Calculated properties

| crystal | symmetry | system | theory | result | experiment |
|---|---|---|---|---|---|
| Sb2S3 | P21/m | - | r2SCANh | onset of strong absorption (10 per μm) 1.926 eV; reflectance at 589 nm 45.85 %; refractive index at 589 nm 5.015; extinction coefficient at 589 nm 0.929; refractive index at 193 nm 1.352; extinction coefficient at 193 nm 2.050 | Sb2S3 (amorphous): refractive index = 3.148 (at 633 nm, ellipsometry) |
| divanadium pentoxide | Pnma, orthorhombic | - | r²SCAN | onset of strong absorption (10 per μm) 2.712 eV; extinction coefficient at 589 nm 0.000 | - |
| HfS4Se6Sn4 | P3m1, trigonal | under biaxial strain of +2% in the (0001) plane | DD-RSH-CAM | onset of strong absorption (10 per μm) 2.456 eV; reflectance at 589 nm 29.61 %; refractive index at 589 nm 3.377; extinction coefficient at 589 nm 0.176; refractive index at 193 nm 2.482; extinction coefficient at 193 nm 2.263 | - |
| wolframite-type gallium orthotantalate | - | - | GGA-PBEsol | onset of strong absorption (10 per μm) 4.093 eV; reflectance at 589 nm 17.08 %; refractive index at 589 nm 2.409; extinction coefficient at 589 nm 0.000; refractive index at 193 nm 2.022; extinction coefficient at 193 nm 1.359 | - |
| lead(II) zirconate | Amm2, orthorhombic | - | TASK | onset of strong absorption (10 per μm) 5.299 eV; reflectance at 589 nm 14.19 %; refractive index at 589 nm 2.209; extinction coefficient at 589 nm 0.000; refractive index at 193 nm 3.096; extinction coefficient at 193 nm 1.224 | PbZrO3 (Pbam): refractive index = 2.18 (at 589 nm, middle principal value) |
| Ag2CdSe4Si | Pmn2_1, orthorhombic | - | HSE06 | onset of strong absorption (10 per μm) 3.185 eV; reflectance at 589 nm 22.32 %; refractive index at 589 nm 2.784; extinction coefficient at 589 nm 0.130; refractive index at 193 nm 2.373; extinction coefficient at 193 nm 1.557 | - |
| barium lithium orthosilicate | I-42m, tetragonal | under biaxial strain of -2% in the (100) plane | GW (G0W0 from HSE06) | onset of strong absorption (10 per μm) 8.710 eV; reflectance at 589 nm 6.213 %; refractive index at 589 nm 1.664; extinction coefficient at 589 nm 0.000; refractive index at 193 nm 1.816; extinction coefficient at 193 nm 0.000 | - |
| ordered Sr2Ta0.5Nb0.5NO3 | Amm2, orthorhombic | - | GGA-PBEsol | onset of strong absorption (10 per μm) 3.082 eV; reflectance at 589 nm 18.98 %; refractive index at 589 nm 2.532; extinction coefficient at 589 nm 0.157; refractive index at 193 nm 2.042; extinction coefficient at 193 nm 0.935 | - |
| B7N2P5 | I-4m2, tetragonal | - | GGA-PBEsol | onset of strong absorption (10 per μm) 3.573 eV; reflectance at 589 nm 27.22 %; refractive index at 589 nm 3.177; refractive index at 193 nm 3.561; extinction coefficient at 193 nm 3.068 | - |
| dimagnesium silicate | C2/m, monoclinic | - | CAM-B3LYP | onset of strong absorption (10 per μm) 10.51 eV; reflectance at 589 nm 4.922 %; refractive index at 589 nm 1.570; extinction coefficient at 589 nm 0.000; refractive index at 193 nm 1.639; extinction coefficient at 193 nm 0.000 | Mg2SiO4 (olivine): refractive index = 1.65 (at 589 nm, mean index) |
| C6Cu3LiNa2 | R32, rhombohedral | in the Na2LiAu3C6 lattice | GGA-PBEsol | onset of strong absorption (10 per μm) 2.122 eV; reflectance at 589 nm 22.99 %; refractive index at 589 nm 2.765; extinction coefficient at 589 nm 0.433; refractive index at 193 nm 1.602; extinction coefficient at 193 nm 0.712 | - |
| F8NbTl | Amm2, orthorhombic | - | GGA-PBEsol | onset of strong absorption (10 per μm) 3.961 eV; reflectance at 589 nm 10.05 %; refractive index at 589 nm 1.929; extinction coefficient at 589 nm 0.005; refractive index at 193 nm 1.752 | - |
| Cl4Cs2F2Ti | C2/m, monoclinic | - | r²SCAN | onset of strong absorption (10 per μm) 2.975 eV; reflectance at 589 nm 9.124 %; refractive index at 589 nm 1.866; extinction coefficient at 589 nm 0.000; refractive index at 193 nm 1.185; extinction coefficient at 193 nm 0.678 | - |
| CuGaO2 | Pna21 | - | r²SCAN | onset of strong absorption (10 per μm) 2.252 eV; reflectance at 589 nm 16.20 %; refractive index at 589 nm 2.246; extinction coefficient at 589 nm 0.430; refractive index at 193 nm 1.873; extinction coefficient at 193 nm 0.692 | - |
| CdMgSe3Zn | P6_3mc, hexagonal | at 1.5 GPa | GGA-PBEsol | onset of strong absorption (10 per μm) 2.757 eV; reflectance at 589 nm 23.06 %; refractive index at 589 nm 2.829; extinction coefficient at 589 nm 0.218; refractive index at 193 nm 2.165; extinction coefficient at 193 nm 2.220 | - |
| double perovskite Sr2AlTaO6 | Fm-3m | - | r²SCAN | onset of strong absorption (10 per μm) 4.863 eV; reflectance at 589 nm 12.64 %; refractive index at 589 nm 2.103; extinction coefficient at 589 nm 0.000; refractive index at 193 nm 1.638 | - |
| C4HfSi3 | Amm2, orthorhombic | atomic ordering with Pm symmetry | GW (G0W0 from r2SCAN) | onset of strong absorption (10 per μm) 3.322 eV; reflectance at 589 nm 26.44 %; refractive index at 589 nm 3.117; extinction coefficient at 589 nm 0.000; refractive index at 193 nm 2.800; extinction coefficient at 193 nm 1.945 | - |
| BiTeF | P3m1 | - | HSE06+D3 | onset of strong absorption (10 per μm) 2.635 eV; reflectance at 589 nm 29.27 %; refractive index at 589 nm 3.356; extinction coefficient at 589 nm 0.071; refractive index at 193 nm 1.234; extinction coefficient at 193 nm 2.471 | - |
| CaO6Pb2Zr | F-43m, cubic | in the CaTiPb2O6 lattice | HSE06 | onset of strong absorption (10 per μm) 5.093 eV; reflectance at 589 nm 13.26 %; refractive index at 589 nm 2.146; extinction coefficient at 589 nm 0.000; refractive index at 193 nm 2.438; extinction coefficient at 193 nm 0.890 | - |
| CaHfLa2O6 | R-3, rhombohedral | - | MS2 | onset of strong absorption (10 per μm) 5.133 eV; reflectance at 589 nm 13.50 %; refractive index at 589 nm 2.162; extinction coefficient at 589 nm 0.000; refractive index at 193 nm 2.484; extinction coefficient at 193 nm 1.201 | - |
| hafnium germanate | Cmmm, orthorhombic | -3.6% biaxial strain in (100), no Poisson relaxation | GGA-PBEsol | onset of strong absorption (10 per μm) 5.136 eV; reflectance at 589 nm 13.69 %; refractive index at 589 nm 2.175; extinction coefficient at 589 nm 0.003; refractive index at 193 nm 2.702; extinction coefficient at 193 nm 0.817 | - |
| Zn5HgSe3Te3 | P3m1 | at 1 GPa | GGA-PBEsol | onset of strong absorption (10 per μm) 2.489 eV; reflectance at 589 nm 28.85 %; refractive index at 589 nm 3.296; extinction coefficient at 589 nm 0.274; refractive index at 193 nm 1.641; extinction coefficient at 193 nm 2.445 | - |
| montroydite (mercury monoxide) | - | -2.4% [010] uniaxial strain, lateral dimensions fixed | HSE06+D3(BJ) | onset of strong absorption (10 per μm) 3.390 eV; reflectance at 589 nm 18.75 %; refractive index at 589 nm 2.527; extinction coefficient at 589 nm 0.000; refractive index at 193 nm 2.196; extinction coefficient at 193 nm 1.326 | unstrained HgO (Pnma): refractive index = 2.5 (293 K) |
| GeO4Zn3 | P1, triclinic | - | GGA-PBEsol | onset of strong absorption (10 per μm) 2.563 eV; reflectance at 589 nm 19.08 %; refractive index at 589 nm 2.549; extinction coefficient at 589 nm 0.057; refractive index at 193 nm 1.744; extinction coefficient at 193 nm 0.818 | - |
| InSbSSe2 | P3m1 | +0.5% uniaxial strain along [11-20] | OFR2 | onset of strong absorption (10 per μm) 1.626 eV; reflectance at 589 nm 45.69 %; refractive index at 589 nm 3.972; extinction coefficient at 589 nm 2.130; refractive index at 193 nm 1.299; extinction coefficient at 193 nm 1.609 | - |
| LaOS2Sc | P4/nmm, tetragonal | in the LaScOSe2 lattice | GGA-PBEsol | onset of strong absorption (10 per μm) 2.421 eV; reflectance at 589 nm 28.46 %; refractive index at 589 nm 3.272; extinction coefficient at 589 nm 0.209; refractive index at 193 nm 1.870; extinction coefficient at 193 nm 1.531 | - |
| Ruddlesden-Popper Ba2O4Zr | I4/mmm, tetragonal | ε_[001] = +2%, uniaxial | WC | onset of strong absorption (10 per μm) 4.143 eV; reflectance at 589 nm 14.87 %; refractive index at 589 nm 2.255; extinction coefficient at 589 nm 0.000; refractive index at 193 nm 2.154; extinction coefficient at 193 nm 1.071 | - |
| BeO | P42/mnm | +1% biaxial strain in the (100) plane | r²SCAN | onset of strong absorption (10 per μm) 8.653 eV; reflectance at 589 nm 6.332 %; refractive index at 589 nm 1.673; extinction coefficient at 589 nm 0.000; refractive index at 193 nm 1.804; extinction coefficient at 193 nm 0.000 | unstrained BeO (hexagonal, P63mc): refractive index = 1.719 (293 K) |
| Aurivillius-phase barium bismuth tantalate | I4/mmm, tetragonal | - | SCAN | onset of strong absorption (10 per μm) 3.861 eV; reflectance at 589 nm 18.54 %; refractive index at 589 nm 2.512; extinction coefficient at 589 nm 0.000; refractive index at 193 nm 2.197; extinction coefficient at 193 nm 1.727 | - |
| O2Sr2Te2Zr | I4/mmm, tetragonal | - | r²SCAN | onset of strong absorption (10 per μm) 2.062 eV; reflectance at 589 nm 26.95 %; refractive index at 589 nm 3.068; extinction coefficient at 589 nm 0.500; refractive index at 193 nm 2.139; extinction coefficient at 193 nm 2.146 | - |
| Ag3Zn2F7 | I4/mmm | at 16 GPa | r²SCAN | onset of strong absorption (10 per μm) 4.739 eV; reflectance at 589 nm 7.283 %; refractive index at 589 nm 1.739; extinction coefficient at 589 nm 0.001; refractive index at 193 nm 1.718; extinction coefficient at 193 nm 0.399 | - |
| Ca3CrO6 | R3, rhombohedral | - | r²SCAN | onset of strong absorption (10 per μm) 1.285 eV; reflectance at 589 nm 35.00 %; refractive index at 589 nm 2.406; extinction coefficient at 589 nm 1.790; refractive index at 193 nm 2.466; extinction coefficient at 193 nm 0.335 | - |